According to HSE06, PaFeBiO5 (space group C2/c) has a calculated Eg (direct) of 2.49 eV and a calculated Eg (with SOC) of 2.04 eV.
According to r²SCAN, Fe8Si2B3 (space group Pmmn) has a (ρλ)_max (worst transport axis) of 28.8 ×10⁻¹⁶ Ω m² and a current spin polarisation P of 35 %.